Calculated properties

Crystal, Space group, Functional, Density of states within about 0.2 eV of the Fermi level [states/eV per atom]
CoGe, P63/mmc, PW91, 0.924